DFT results

Formula  Space group  Functional  Result
KLiMn2P2  #129  r²SCAN  magnetic moment 0.00 Bohr magnetons per atom
B4Mn4O16Pb3Sr  #6  r²SCAN+U  K0 91 GPa